Simulation summary

formula & space group & system & theory & result \\
\hline
Ga2BiP & I-42d & carriers: holes & HSE06 with spin-orbit coupling where it matters, at 300 K & valence-band DOS effective mass m$_d$* from HSE06 0.24 m_0 \\
wurtzite gallium nitride & P6$_3$mc & - & HSE06 & valence-band DOS effective mass m$_d$* from HSE06 2.36 m_0; N$_v$*K* for holes (HSE06) 2.1; HSE06 hole effective mass along the lightest direction 1.42 m_0; HSE06 hole effective mass along the heaviest direction 1.52 m_0; smallest HSE06 direct gap between the top two valence bands near the band edge 0.00 eV; assured hole Fermi surface complexity factor (HSE06) 2.1 \\